DFT results

With PBE, we obtain for InYSi₂O₇ in C2, No. 5 (uniaxial ε_[001] = -3%, ε_⊥ = 0) a mean distance to the nearest neighbour of 1.735 Å, a shortest distance from In to its first shell of neighbours of 2.164 Å and a longest distance from In to its first shell of neighbours of 2.203 Å.
Calculations on Al₂NI in P-6m2, No. 187 (with the lattice vectors of Ga₂NI) with r2SCAN+rVV10 yield a mean distance to the nearest neighbour of 2.426 Å and a mean distance from the Al site to its first shell of neighbours of 2.124 Å.
With PBEsol, we obtain for Zr3O in P6322 (+1.5% biaxial strain in the (10-10) plane, other dimensions held) a mean distance to the nearest neighbour of 2.265 Å, a shortest distance from Zr to its first shell of neighbours of 2.264 Å and a longest distance from Zr to its first shell of neighbours of 2.282 Å.
With PBE, we obtain for alpha-Si₃N₄ (uniaxial ε_[0001] = +2.4%, ε_⊥ = 0) a mean distance to the nearest neighbour of 1.751 Å, a shortest distance from Si to its first shell of neighbours of 1.747 Å and a longest distance from Si to its first shell of neighbours of 1.780 Å.
With PBEsol, we obtain for C54 TiGe₂ in Fddd, No. 70 (+5.4% [010]/[001] shear strain) a mean distance to the nearest neighbour of 2.600 Å, a shortest distance from Ti to its first shell of neighbours of 2.600 Å and a longest distance from Ti to its first shell of neighbours of 2.891 Å.
With PBE, we obtain for LiAg₅F₆ in P-3m1, No. 164 ((0001) plane strained biaxially by -3%, remaining dimensions unchanged) a mean distance to the nearest neighbour of 2.359 Å, a shortest distance from Ag to its first shell of neighbours of 2.459 Å and a longest distance from Ag to its first shell of neighbours of 2.489 Å.
Calculations on Ta₄BC in I422, No. 97 (+6.75% [001]/[100] shear strain) with r2SCAN yield a mean distance to the nearest neighbour of 2.382 Å, a shortest distance from C to its first shell of neighbours of 2.381 Å and a longest distance from C to its first shell of neighbours of 2.506 Å.
Calculations on Li2SnN2 in P-3m1 (+1.12% shear strain between [0001] and [1-100]) with PBEsol yield a mean distance to the nearest neighbour of 2.088 Å, a shortest distance from Sn to its first shell of neighbours of 2.245 Å and a longest distance from Sn to its first shell of neighbours of 2.257 Å.
Calculations on GaSc₂InN₄ in I-4m2, No. 119 (+4.5% [100]/[001] shear strain) with PBE yield a mean distance to the nearest neighbour of 2.167 Å, a shortest distance from In to its first shell of neighbours of 2.265 Å and a longest distance from In to its first shell of neighbours of 2.309 Å.
With PBE, we obtain for Ni₂Pt₃Fe in Pmmm, No. 47 ((001) plane strained biaxially by +1.5%, remaining dimensions unchanged) a mean distance to the nearest neighbour of 2.676 Å, a shortest distance from Ni to its first shell of neighbours of 2.673 Å and a longest distance from Ni to its first shell of neighbours of 2.758 Å.
Calculations on VRuSi in F-43m (on the lattice of VNiSi) with PBE yield a mean distance to the nearest neighbour of 2.377 Å and a mean distance from the Ru site to its 8 nearest neighbours of 2.377 Å.
With PBE, we obtain for a two-dimensional crystal of ReSSe a mean distance to the nearest neighbour of 2.452 Å, a height between the outermost atoms of 3.420 Å, a lattice constant a of 3.134 Å and a mean distance from the Re site to its 6 nearest neighbours of 2.493 Å.
Calculations on GaInAs₂ in P3m1, No. 156 (with the lattice vectors of InGaSb₂) with PBEsol yield a mean distance to the nearest neighbour of 2.688 Å and a mean distance from the As site to its 4 nearest neighbours of 2.738 Å.
Calculations on a two-dimensional crystal of BiSbI₆ (+1.6% in-plane biaxial strain) with PBEsol yield a mean distance to the nearest neighbour of 3.027 Å, a height between the outermost atoms of 3.545 Å, a shortest distance from I to its first shell of neighbours of 3.020 Å and a longest distance from I to its first shell of neighbours of 3.079 Å.
With PBE, we obtain for HgCdPCl in Pmm2, No. 25 ((010) plane strained biaxially by +2.4%, remaining dimensions unchanged) a mean distance to the nearest neighbour of 2.551 Å, a shortest distance from Hg to its first shell of neighbours of 2.445 Å and a longest distance from Hg to its first shell of neighbours of 2.445 Å.
Calculations on PbSnTl₂I₆ in P4/m, No. 83 (with the lattice vectors of Cs₂SnPbI₆) with PBE yield a mean distance to the nearest neighbour of 3.355 Å and a mean distance from the Tl site to its 8 nearest neighbours of 4.127 Å.
Calculations on MgLa6In in P4/mmm (on the lattice of MgLa6Al) with PBEsol yield a mean distance to the nearest neighbour of 3.486 Å and a mean distance from the In site to its 12 nearest neighbours of 3.487 Å.
Calculations on Mo₃WS₈ in Pmm2, No. 25 (+3.6% [100]/[010] shear strain) with PBE+D3(BJ) yield a mean distance to the nearest neighbour of 2.399 Å, a shortest distance from W to its first shell of neighbours of 2.399 Å and a longest distance from W to its first shell of neighbours of 2.407 Å.
Calculations on Nb₂Zr₃HfN₆ in P3m1, No. 156 ((0001) plane strained biaxially by +1%, remaining dimensions unchanged) with PBEsol yield a mean distance to the nearest neighbour of 2.248 Å, a shortest distance from Hf to its first shell of neighbours of 2.246 Å and a longest distance from Hf to its first shell of neighbours of 2.246 Å.
With PBEsol, we obtain for Ba2SrTi3O9 in Amm2 (-1.5% biaxial strain in the (001) plane, other dimensions held) a mean distance to the nearest neighbour of 2.069 Å, a shortest distance from O to its first shell of neighbours of 1.884 Å and a longest distance from O to its first shell of neighbours of 2.070 Å.
Calculations on Mg₄SiGe in P4/mmm, No. 123 (uniaxial ε_[100] = +3%, ε_⊥ = 0) with PBE yield a mean distance to the nearest neighbour of 2.769 Å, a shortest distance from Ge to its first shell of neighbours of 2.774 Å and a longest distance from Ge to its first shell of neighbours of 2.822 Å.
With PBEsol, we obtain for a sheet of InSbTe3 (+1% biaxial strain in its plane) a mean distance to the nearest neighbour of 2.969 Å, a height between the outermost atoms of 6.989 Å, a shortest distance from Sb to its first shell of neighbours of 2.984 Å and a longest distance from Sb to its first shell of neighbours of 3.135 Å.
Calculations on SnGa₂BaO₆ in R32, No. 155 (with the lattice vectors of BaAl₂SnO₆) with PBEsol yield a mean distance to the nearest neighbour of 1.994 Å and a mean distance from the Ga site to its 6 nearest neighbours of 1.960 Å.
Calculations on HfZr2TiN4 in Pmm2 (+2% uniaxial strain along [100], other dimensions held) with PBE yield a mean distance to the nearest neighbour of 2.231 Å, a shortest distance from Ti to its first shell of neighbours of 2.200 Å and a longest distance from Ti to its first shell of neighbours of 2.245 Å.